First-principles data

formula	symmetry	case	theory	result
FeVO₃	R3̄	double counting: fixed, kelvin: 600	PBEsol+DMFT at 600 K with a fixed double counting, paramagnetic	maximum persistent local magnetic moment along one axis in the paramagnetic state (DMFT) 3.7 μ_B; max. local √⟨m_z²⟩ (DMFT) 3.79 μ_B
Hf₃Rh₅	Pbam	-	r2SCAN	net magnetization 0.00 Bohr magnetons per atom